Compound	Space group	Functional	Remark	Result
Sc6As2PS3	C2/m, No. 12	TPSS	doubtful: it includes the strain energy of another functional's geometry	energy of mixing from Sc2AsS and Sc2PS in the R-3m structure 1.564 meV/atom
Cu2TlAlSe4	I-42m, No. 121	PET-OMat-S (machine-learned potential)	-	lowest optical phonon at the zone centre (negative if imaginary) 49.64 cm⁻¹